Calculations on a free-standing 1.7 nm thick (001) film of TiSi2 (space group Fddd) (with a the shortest axis and c the longest, 8 atomic layers) with PBEsol on rescaled r²SCAN geometries (remark: this method missed its lab check on elements' work functions) yield a Φ of 3.65 eV. With rev-vdW-DF2, we obtain for BH/Ru(101̄1) (surface cell area 0.93 nm²) an electron work function at a surface coverage of 17.3 nm⁻² of 4.96 eV, a Δq_Bader per adsorbate (mean, negative for electron gain) at 17.3 nm⁻² of 0.01 e, an electron work function at a surface coverage of 22.7 nm⁻² of 4.51 eV, a Δq_Bader per adsorbate (mean, negative for electron gain) at 22.7 nm⁻² of 0.03 e, an electron work function at a surface coverage of 23.8 nm⁻² of 4.28 eV and a Δq_Bader per adsorbate (mean, negative for electron gain) at 23.8 nm⁻² of 0.04 e. Calculations on an adlayer of atomic I on Si-terminated ZrSi2(021) (axes c < a < b) (0.92 nm² cell) with rev-vdW-DF2 (remark: the surface itself rearranges; at best metastable in rev-vdW-DF2) yield an electron work function at a surface coverage of 7.6 nm⁻² of 4.88 eV and a Δq_Bader per adsorbate (mean, negative for electron gain) at 7.6 nm⁻² of -0.38 e. With rev-vdW-DF2, we obtain for one Ni atom on free-standing pristine monolayer 1H-TaS2 (where it lands, in a periodic sheet of 48 atoms) a Φ (atom side) of 5.91 eV. With rev-vdW-DF2, we obtain for SiH₃/Mo(110) (surface cell area 1.12 nm²) (remark: at best metastable in rev-vdW-DF2) an electron work function at a surface coverage of 6.2 nm⁻² of 4.23 eV, a Δq_Bader per adsorbate (mean, negative for electron gain) at 6.2 nm⁻² of -0.40 e, an electron work function at a surface coverage of 7.1 nm⁻² of 4.22 eV and a Δq_Bader per adsorbate (mean, negative for electron gain) at 7.1 nm⁻² of -0.37 e. Calculations on a full inhibitor layer of butanethiol (bound by BuSH → C4H9S* + ½ H2) on bare Cu(110) (1.08 nm² cell, 5.6 molecules per nm²) with r²SCAN+rVV10 yield an electron work function of 3.34 eV. Calculations on an adlayer of atomic Al on Ir(211) (1.09 nm² cell) with rev-vdW-DF2 yield an electron work function at a surface coverage of 0.9 nm⁻² of 5.33 eV, a Δq_Bader per adsorbate (mean, negative for electron gain) at 0.9 nm⁻² of 1.54 e, an electron work function at a surface coverage of 3.7 nm⁻² of 4.90 eV, a Δq_Bader per adsorbate (mean, negative for electron gain) at 3.7 nm⁻² of 1.53 e, an electron work function at a surface coverage of 5.5 nm⁻² of 4.83 eV and a Δq_Bader per adsorbate (mean, negative for electron gain) at 5.5 nm⁻² of 1.50 e. With RPBE on rescaled r²SCAN geometries, we obtain for a free-standing 1.14 nm thick (100) film of Rh (space group Fm-3m) (6 atomic layers) (remark: this method missed its lab check on elements' work functions) a Φ of 4.88 eV. Calculations on pseudomorphic platinum on titanium (0001) (3 ML coverage) with r²SCAN+rVV10 (remark: the slab's magnetism may be an artefact) yield an electron work function of 5.76 eV, a min. distance, first deposited layer to substrate titanium atoms of 2.65 Å, an absolute Hirshfeld spin moment per atom of the top layer of 0.47 μ_B and a d-band center of the top layer relative to the Fermi level of -2.10 eV. With r²SCAN+rVV10, we obtain for the Pt(111) surface carrying 11.2 adsorbed oxygen atoms per nm², with no termination before adsorption (0.80 nm² surface cell) (remark: a rebuilt layer, which a real surface needn't reach; r2SCAN+rVV10's magnetism here may be an artefact; this method missed its lab check on level shifts) a WF of 6.47 eV and a Φ(modified) − Φ(unmodified) of 0.68 eV. Calculations on CH₃* on Co/Si-terminated CoSi₂(110) (surface cell area 1.21 nm²) with rev-vdW-DF2 yield an electron work function at a surface coverage of 11.5 nm⁻² of 3.84 eV and a Δq_Bader per adsorbate (mean, negative for electron gain) at 11.5 nm⁻² of -0.59 e. With RPBE//r²SCAN+rVV10, we obtain for adsorbate-free Al(111) (0.83 nm² surface cell) a WF of 4.02 eV. Calculations on CHC* on Ni/Si-terminated NiSi(111) (surface cell area 1.16 nm²) with rev-vdW-DF2 (remark: the surface itself rearranges; lies above a mixture of thinner and denser layers in rev-vdW-DF2) yield an electron work function at a surface coverage of 7.8 nm⁻² of 3.95 eV and a Δq_Bader per adsorbate (mean, negative for electron gain) at 7.8 nm⁻² of -1.83 e. With r2SCAN, we obtain for a free-standing 1.24 nm thick (110) film of RuSi (space group Pm-3m) (6 atomic layers) (remark: this method missed its lab check on elements' work functions) a Φ of 4.96 eV. Calculations on a free-standing 0.73 nm thick (100) film of PtAl (space group P213) (6 atomic layers, both faces Al/Pt-terminated and cut 0.92 Å above the next Al/Pt layer) with RPBE on rescaled r²SCAN geometries (remark: this method missed its lab check on elements' work functions) yield a Φ of 4.43 eV. Calculations on single Ru atom on freestanding 1H-phase TaS₂ monolayer with two S vacancies on opposite faces at nearest sites (adsorption site, 46-atom periodic sheet) with rev-vdW-DF2 yield a Φ (atom side) of 5.80 eV. With rev-vdW-DF2, we obtain for CH₃O-covered Al-terminated RuAl(100) (surface cell area 1.07 nm²) (remark: the surface itself rearranges) an electron work function at a surface coverage of 9.3 nm⁻² of 3.39 eV and a Δq_Bader per adsorbate (mean, negative for electron gain) at 9.3 nm⁻² of -0.88 e. Calculations on the W(110) surface carrying 21.2 adsorbed oxygen atoms per nm², with no termination before adsorption (0.85 nm² surface cell) with RPBE//r²SCAN+rVV10 (remark: a rebuilt layer, which a real surface needn't reach; r2SCAN+rVV10 missed its lab check on level shifts; this coverage is unstable against its neighbours, or a lower structure was missed) yield a WF of 5.83 eV and a Φ(modified) − Φ(unmodified) of 1.19 eV.